According to DFT (r2SCAN), ThCoSi3 (I4mm) has a bare intraband plasma frequency ħω_p of 3.74 eV, a lowest principal unscreened plasma frequency of 2.57 eV, a lowest volume plasmon energy Ep of 17.11 eV, a fraction of incident sunlight absorbed by an opaque specimen of 44 %, a luminous transmittance of a 10 nm thick film of 17 % and a spectral extent of optical hyperbolicity of 0.00 eV.

According to DFT (r2SCAN), orthorhombic ZrPd6Au5 (Cmmm) has a bare intraband plasma frequency ħω_p of 4.60 eV, a lowest principal unscreened plasma frequency of 4.42 eV, a plasmonic quality factor −ε1/ε2 at 633 nm of 0.03, a fraction of incident sunlight absorbed by an opaque specimen of 38 %, a luminous transmittance of a 10 nm thick film of 18 % and a spectral extent of optical hyperbolicity of 0.00 eV.

According to DFT (r2SCAN), monoclinic Ni13Ga9 (C2/m) has a bare intraband plasma frequency ħω_p of 3.14 eV, a lowest principal unscreened plasma frequency of 2.52 eV, a lowest volume plasmon energy Ep of 14.99 eV, a plasmonic quality factor −ε1/ε2 at 633 nm of 0.58, a fraction of incident sunlight absorbed by an opaque specimen of 39 % and a luminous transmittance of a 10 nm thick film of 38 %.

At the DFT (r2SCAN) level, monoclinic Mg8Zn2In (C2/m) shows a bare intraband plasma frequency ħω_p of 5.65 eV, a lowest principal unscreened plasma frequency of 5.39 eV, a lowest volume plasmon energy Ep of 11.25 eV, a plasmonic quality factor −ε1/ε2 at 633 nm of 1.5, a fraction of incident sunlight absorbed by an opaque specimen of 17 % and a luminous transmittance of a 10 nm thick film of 18 %.

At the DFT (r2SCAN) level, Mo9NiSi6 (I-42m) shows a bare intraband plasma frequency ħω_p of 2.20 eV, a lowest principal unscreened plasma frequency of 1.99 eV, a lowest volume plasmon energy Ep of 22.74 eV, a plasmonic quality factor −ε1/ε2 at 633 nm of 0.10, a fraction of incident sunlight absorbed by an opaque specimen of 38 % and a luminous transmittance of a 10 nm thick film of 19 %.

According to DFT (r2SCAN), tetragonal Sr2Pd3Zn4Ga (P-4m2) has a bare intraband plasma frequency ħω_p of 4.79 eV, a lowest principal unscreened plasma frequency of 4.03 eV, a lowest volume plasmon energy Ep of 10.99 eV, a plasmonic quality factor −ε1/ε2 at 633 nm of 1.0, a fraction of incident sunlight absorbed by an opaque specimen of 30 % and a luminous transmittance of a 10 nm thick film of 33 %.

According to DFT (r2SCAN), monoclinic Sr3In2Sn4 (C2/m) has a bare intraband plasma frequency ħω_p of 1.64 eV, a lowest principal unscreened plasma frequency of 0.84 eV, a lowest volume plasmon energy Ep of 11.62 eV, a fraction of incident sunlight absorbed by an opaque specimen of 48 %, a luminous transmittance of a 10 nm thick film of 18 % and a spectral extent of optical hyperbolicity of 0.00 eV.

According to DFT (r2SCAN), tetragonal AuInAl (P4/nmm) has a bare intraband plasma frequency ħω_p of 7.36 eV, a lowest principal unscreened plasma frequency of 6.90 eV, a lowest volume plasmon energy Ep of 11.36 eV, a plasmonic quality factor −ε1/ε2 at 633 nm of 0.11, a fraction of incident sunlight absorbed by an opaque specimen of 30 % and a luminous transmittance of a 10 nm thick film of 28 %.

According to DFT (r2SCAN), cubic Ba3Rh4In4 (I-43m) has a bare intraband plasma frequency ħω_p of 2.72 eV, a lowest volume plasmon energy Ep of 9.98 eV, a plasmonic quality factor −ε1/ε2 at 633 nm of 0.19, a fraction of incident sunlight absorbed by an opaque specimen of 46 %, a luminous transmittance of a 10 nm thick film of 35 % and a mean interband ε″ (800–2500 nm) of 29.

According to DFT (r2SCAN), tetragonal Hf2TiPtN (P4/mmm) has a bare intraband plasma frequency ħω_p of 3.23 eV, a lowest volume plasmon energy Ep of 13.49 eV, a fraction of incident sunlight absorbed by an opaque specimen of 48 %, a luminous transmittance of a 10 nm thick film of 27 %, a spectral extent of optical hyperbolicity of 0.00 eV and a mean interband ε″ (800–2500 nm) of 25.

According to DFT (r2SCAN), monoclinic Y2Rh3Ir3B4 (P2/m) has a bare intraband plasma frequency ħω_p of 4.44 eV, a lowest principal unscreened plasma frequency of 2.82 eV, a lowest volume plasmon energy Ep of 15.95 eV, a fraction of incident sunlight absorbed by an opaque specimen of 41 %, a luminous transmittance of a 10 nm thick film of 26 % and a spectral extent of optical hyperbolicity of 0.00 eV.

According to DFT (r2SCAN), orthorhombic Ca3RhAg (Fmmm) has a bare intraband plasma frequency ħω_p of 3.57 eV, a lowest principal unscreened plasma frequency of 3.30 eV, a lowest volume plasmon energy Ep of 8.45 eV, a plasmonic quality factor −ε1/ε2 at 633 nm of 0.58, a fraction of incident sunlight absorbed by an opaque specimen of 39 % and a luminous transmittance of a 10 nm thick film of 40 %.

According to DFT (r2SCAN), monoclinic Rh2Al8Si (C2/m) has a bare intraband plasma frequency ħω_p of 4.51 eV, a lowest principal unscreened plasma frequency of 4.14 eV, a lowest volume plasmon energy Ep of 18.10 eV, a fraction of incident sunlight absorbed by an opaque specimen of 40 %, a luminous transmittance of a 10 nm thick film of 13 % and a spectral extent of optical hyperbolicity of 0.00 eV.

At the DFT (r2SCAN) level, tetragonal ordered Ti2Ga0.5Al0.5 (P4/mmm) shows a bare intraband plasma frequency ħω_p of 3.61 eV, a lowest principal unscreened plasma frequency of 1.59 eV, a lowest volume plasmon energy Ep of 16.83 eV, a plasmonic quality factor −ε1/ε2 at 633 nm of 0.08, a fraction of incident sunlight absorbed by an opaque specimen of 43 % and a luminous transmittance of a 10 nm thick film of 21 %.

According to DFT (r2SCAN), hexagonal CaY2Al6 (P6/mmm) has a bare intraband plasma frequency ħω_p of 4.59 eV, a lowest principal unscreened plasma frequency of 4.05 eV, a lowest volume plasmon energy Ep of 14.10 eV, a fraction of incident sunlight absorbed by an opaque specimen of 43 %, a luminous transmittance of a 10 nm thick film of 20 % and a spectral extent of optical hyperbolicity of 0.00 eV.

According to DFT (r2SCAN), tetragonal HfZrCu (P4/mmm) has a bare intraband plasma frequency ħω_p of 3.43 eV, a lowest principal unscreened plasma frequency of 2.83 eV, a lowest volume plasmon energy Ep of 15.53 eV, a plasmonic quality factor −ε1/ε2 at 633 nm of 0.03, a fraction of incident sunlight absorbed by an opaque specimen of 41 % and a luminous transmittance of a 10 nm thick film of 21 %.

At the DFT (r2SCAN) level, cubic Zr4Ru7Si6 (Im-3m) shows a bare intraband plasma frequency ħω_p of 1.63 eV, a lowest volume plasmon energy Ep of 20.60 eV, a fraction of incident sunlight absorbed by an opaque specimen of 47 %, a luminous transmittance of a 10 nm thick film of 12 % and a mean interband ε″ (800–2500 nm) of 30.

At the r²SCAN+rVV10 level, rock-salt terbium monoantimonide shows a bare intraband plasma frequency ħω_p of 2.44 eV, a lowest volume plasmon energy Ep of 15.22 eV, a fraction of incident sunlight absorbed by an opaque specimen of 60 %, a luminous transmittance of a 10 nm thick film of 36 % and a mean interband ε″ (800–2500 nm) of 10.

According to DFT (r2SCAN), monoclinic ScHfAu6 (C2/m) has a bare intraband plasma frequency ħω_p of 4.98 eV, a lowest principal unscreened plasma frequency of 4.20 eV, a lowest volume plasmon energy Ep of 11.59 eV, a plasmonic quality factor −ε1/ε2 at 633 nm of 0.27, a fraction of incident sunlight absorbed by an opaque specimen of 40 % and a luminous transmittance of a 10 nm thick film of 38 %.

At the DFT (r2SCAN) level, tetragonal VZnAl2 (I-4m2) shows a bare intraband plasma frequency ħω_p of 3.80 eV, a lowest principal unscreened plasma frequency of 3.67 eV, a lowest volume plasmon energy Ep of 16.72 eV, a fraction of incident sunlight absorbed by an opaque specimen of 51 %, a luminous transmittance of a 10 nm thick film of 23 % and a spectral extent of optical hyperbolicity of 0.00 eV.

According to DFT (r2SCAN), hexagonal La3Mg3Pd2In (P-62m) has a bare intraband plasma frequency ħω_p of 3.15 eV, a lowest principal unscreened plasma frequency of 2.28 eV, a lowest volume plasmon energy Ep of 11.52 eV, a plasmonic quality factor −ε1/ε2 at 633 nm of 0.32, a fraction of incident sunlight absorbed by an opaque specimen of 38 % and a luminous transmittance of a 10 nm thick film of 28 %.

According to DFT (r2SCAN), Ta5CrMn4 (P4/mmm) has a bare intraband plasma frequency ħω_p of 4.33 eV, a lowest principal unscreened plasma frequency of 3.83 eV, a lowest volume plasmon energy Ep of 22.49 eV, a fraction of incident sunlight absorbed by an opaque specimen of 44 %, a luminous transmittance of a 10 nm thick film of 12 % and a spectral extent of optical hyperbolicity of 0.00 eV.

According to DFT (r2SCAN), tetragonal PtAg5Au4 (P4/mmm) has a bare intraband plasma frequency ħω_p of 7.48 eV, a lowest principal unscreened plasma frequency of 6.31 eV, a plasmonic quality factor −ε1/ε2 at 633 nm of 1.8, a fraction of incident sunlight absorbed by an opaque specimen of 21 %, a luminous transmittance of a 10 nm thick film of 44 % and a spectral extent of optical hyperbolicity of 0.00 eV.

According to r²SCAN+rVV10, cubic BaPtAs (P213) has a bare intraband plasma frequency ħω_p of 1.56 eV, a lowest volume plasmon energy Ep of 11.74 eV, a fraction of incident sunlight absorbed by an opaque specimen of 57 %, a luminous transmittance of a 10 nm thick film of 34 % and a mean interband ε″ (800–2500 nm) of 22.

According to DFT (r2SCAN), monoclinic Ti8C4O3 (C2/m) has a bare intraband plasma frequency ħω_p of 2.95 eV, a lowest principal unscreened plasma frequency of 2.52 eV, a lowest volume plasmon energy Ep of 12.76 eV, a plasmonic quality factor −ε1/ε2 at 633 nm of 0.28, a fraction of incident sunlight absorbed by an opaque specimen of 43 % and a luminous transmittance of a 10 nm thick film of 33 %.

According to DFT (r2SCAN), trigonal MnCoZn (P3m1) has a bare intraband plasma frequency ħω_p of 6.01 eV, a lowest principal unscreened plasma frequency of 5.10 eV, a lowest volume plasmon energy Ep of 14.80 eV, a plasmonic quality factor −ε1/ε2 at 633 nm of 0.10, a fraction of incident sunlight absorbed by an opaque specimen of 39 % and a luminous transmittance of a 10 nm thick film of 28 %.

At the DFT (r2SCAN) level, hexagonal Sc6RhAl2 (P-62m) shows a bare intraband plasma frequency ħω_p of 2.68 eV, a lowest principal unscreened plasma frequency of 1.74 eV, a lowest volume plasmon energy Ep of 13.36 eV, a plasmonic quality factor −ε1/ε2 at 633 nm of 0.14, a fraction of incident sunlight absorbed by an opaque specimen of 46 % and a luminous transmittance of a 10 nm thick film of 37 %.

According to DFT (r2SCAN), orthorhombic Y6Ni2In (Immm) has a bare intraband plasma frequency ħω_p of 1.62 eV, a lowest principal unscreened plasma frequency of 1.45 eV, a lowest volume plasmon energy Ep of 12.51 eV, a plasmonic quality factor −ε1/ε2 at 633 nm of 0.29, a fraction of incident sunlight absorbed by an opaque specimen of 43 % and a luminous transmittance of a 10 nm thick film of 30 %.

At the DFT (r2SCAN) level, tetragonal V4MoMn5 (P4/mmm) shows a bare intraband plasma frequency ħω_p of 4.21 eV, a lowest principal unscreened plasma frequency of 3.66 eV, a lowest volume plasmon energy Ep of 11.25 eV, a fraction of incident sunlight absorbed by an opaque specimen of 44 %, a luminous transmittance of a 10 nm thick film of 24 % and a spectral extent of optical hyperbolicity of 0.00 eV.

At the DFT (r2SCAN) level, orthorhombic Pt2SnSb (Pmma) shows a bare intraband plasma frequency ħω_p of 6.16 eV, a lowest principal unscreened plasma frequency of 5.82 eV, a lowest volume plasmon energy Ep of 15.55 eV, a plasmonic quality factor −ε1/ε2 at 633 nm of 0.69, a fraction of incident sunlight absorbed by an opaque specimen of 32 % and a luminous transmittance of a 10 nm thick film of 28 %.

At the DFT (r2SCAN) level, orthorhombic YSc2Ag (Immm) shows a bare intraband plasma frequency ħω_p of 3.02 eV, a lowest principal unscreened plasma frequency of 2.57 eV, a lowest volume plasmon energy Ep of 11.93 eV, a plasmonic quality factor −ε1/ε2 at 633 nm of 0.05, a fraction of incident sunlight absorbed by an opaque specimen of 43 % and a luminous transmittance of a 10 nm thick film of 33 %.

According to DFT (r2SCAN), tetragonal NiCu4Zn4 (I4/mmm) has a bare intraband plasma frequency ħω_p of 7.66 eV, a lowest principal unscreened plasma frequency of 7.39 eV, a lowest volume plasmon energy Ep of 11.88 eV, a plasmonic quality factor −ε1/ε2 at 633 nm of 1.0, a fraction of incident sunlight absorbed by an opaque specimen of 24 % and a luminous transmittance of a 10 nm thick film of 30 %.